Task: estimate the r²SCAN+rVV10 with HSE06 band edges result for Ru on Sb's site in BiSbTe3 in P2/m (an ordered alloy) (remark: this method missed its lab check).
Answer: max. stable charge state q 0.00 e and lowest thermodynamically stable charge state -1 e

Task: estimate the r²SCAN+rVV10 on rev-vdW-DF2 geometries result for an ordered monolayer of the amine C6H7N (R-NH2 → RNH2*, R = phenyl) on unmodified rhodium (111) (2-molecule cell, 4.02 molecules/nm²) (remark: not checked against measurements).
Answer: SAM formation energy per molecule vs the unfunctionalized surface and gas-phase precursor (negative if exothermic) -1.36 eV and surface work function prior to functionalisation 5.24 eV

Task: estimate the HSE06 hybrid DFT result for interstitial H (charge 0; as H on metal; nearest metals Zn at 1.8 Å, Ga at 2.3 Å, Zn at 2.4 Å, Ga at 2.5 Å and Ga at 3.3 Å) in a-InGaZnO₄ obtained at a quenching rate of 270 K ps⁻¹ (remark: not checked against measurements; a learned potential made the glass; the structure isn't a minimum in HSE06).
Answer: −U/2 with U = E(q+1) + E(q−1) − 2E(q), positive if this form is never stable, counting only the hydride at -1 1.92 eV

Q: What does PBEsol on HSE06 geometries give for a C-on-N substitution adjacent to an Y-on-Al substitution in AlN (charge 0, spin 1/2, about C3v symmetry, nucleus: Al with 4 N at 1.90 to 1.92 Å, 2.73 Å from the atom with the most spin)?
A: The ²⁷Al nuclear quadrupole coupling constant (NQCC) is 2.83 MHz and the atomic spin population (Voronoi partitioning) is 0.007 electrons.

Task: estimate the r2SCAN meta-GGA result for an O atom (bonded to 3 Ga; 3.73 Å from the defect) at an O vacancy holding one H (charge -1; as H on metal; the missing O was bonded to 1 In, 1 Ga and 1 Zn; nearest metals Zn at 2.2 Å, Ga at 2.2 Å, In at 2.5 Å, Ga at 2.8 Å and Zn at 3.1 Å) in amorphous indium gallium zinc oxide with an atomic ratio of In:Ga:Zn = 1:4:1 (remark: not checked against measurements; a learned potential made the glass; it may ionize in a larger cell; metals trap two of the electrons, and in HSE06 such forms are almost never as stable as charge +1; without the cell's charged background, about 0.2 eV higher per unit of positive charge; with the core hole its sign may differ).
Answer: O 1s BE shift (initial state only) vs. mean O BE of the defect-free film -0.04 eV and initial-state ΔBE(O 1s) vs. the same atom without the defect -0.02 eV

Task: estimate the RPBE//rev-vdW-DF2 result for the reaction Ru(C6H6)(chd)* → Ru(chd)* + C6H6* on Al/Ru-terminated RuAl(110) (chd: 1,3-cyclohexadiene) (remark: the path may rise further; only an estimate, as no saddle converged; the reactant is unbound in this method, so this means little).
Answer: transition-state energy relative to the adsorbed reactant 1.82 eV

Task: estimate the PBE0-D3(BJ)//ωB97X-D3(BJ) result for the gas-phase dissociative electron attachment e⁻ + La(SiMe3)Cl2 → LaCl2 + SiMe3⁻ (remark: not checked against measurements).
Answer: thermochemical threshold at 0 K 1.54 eV

Task: estimate the HSE06 hybrid DFT result for Zn on Ga's site next to a vacancy of P in zinc-blende GaP in F-43m (charge +1, spin 1/2, about C3v symmetry, nucleus: P with 4 Ga at 2.36 Å, 5.8 Å from the atom with the most spin, mean of 3 alike) (remark: this charge is never the stable one; the isotropic part lacks core polarization).
Answer: isotropic ³¹P hyperfine coupling constant 13.8 MHz and dipolar ³¹P hyperfine coupling T (A∥ = A_iso + 2T) 2.87 MHz